Calculated properties

1. Ti5Si3 (space group P63/mcm), substitutional Sn on the Ti site (Sn_Ti), most stable of the symmetry-inequivalent sites: DFT (r2SCAN) Sn site moment, m(Sn) 0.0 μB, relaxation volume 4.2 Å3, nearest Sn–Si separation 2.67 Å, nearest Sn–Ti separation 3.06 Å
2. Ti2N (space group P42/mnm), Sn migration by the interstitial mechanism: DFT (r2SCAN) local magnetic moment on Sn in the most stable configuration 0.0 μB, defect-induced volume change upon relaxation, lowest-energy state 21.3 Å3, nearest tin-titanium separation in the lowest-energy state 2.38 Å, nearest tin-nitrogen separation in the lowest-energy state 2.80 Å